First-principles data

DFT (PBEsol) run on Co2PdNi6 (space group C2/m, #12) finished: longitudinal speed of sound in a polycrystal = 6.132 km/s, transverse speed of sound in a polycrystal = 3.282 km/s, elastic Debye temperature = 491.9 K
MACE-MPA-0 (machine-learned potential) run on In3Al2Ga2P2As5 (space group Cm, #8) finished: longitudinal speed of sound in a polycrystal = 4.741 km/s, transverse speed of sound in a polycrystal = 2.488 km/s, elastic Debye temperature = 282.7 K
DFT (PBEsol) run on NaLi2Ba3SbBi2 (space group Amm2, #38) finished: longitudinal speed of sound in a polycrystal = 3.086 km/s, transverse speed of sound in a polycrystal = 1.805 km/s, elastic Debye temperature = 185.3 K
MACE-MPA-0 (machine-learned potential) run on MgScPtAu (space group F-43m, #216) finished: longitudinal speed of sound in a polycrystal = 3.501 km/s, transverse speed of sound in a polycrystal = 1.565 km/s, elastic Debye temperature = 201.1 K
PET-OMAD-S (machine-learned potential) run on Ca2Rh6B (space group Fm-3m, #225) finished: longitudinal speed of sound in a polycrystal = 5.385 km/s, transverse speed of sound in a polycrystal = 2.782 km/s, elastic Debye temperature = 379.7 K
DFT (PBEsol) run on MgZn3Ge2O8 (space group R-3m) finished: longitudinal speed of sound in a polycrystal = 7.068 km/s, transverse speed of sound in a polycrystal = 3.657 km/s, elastic Debye temperature = 560.2 K
SevenNet-0 (machine-learned potential) run on AuCuSi (space group F-43m, #216) finished: longitudinal speed of sound in a polycrystal = 3.451 km/s, transverse speed of sound in a polycrystal = 1.029 km/s, elastic Debye temperature = 138.5 K
SevenNet-0 (machine-learned potential) run on Sr2TiRuO6 (space group Fm-3m, #225) finished: longitudinal speed of sound in a polycrystal = 6.689 km/s, transverse speed of sound in a polycrystal = 3.566 km/s, elastic Debye temperature = 512.3 K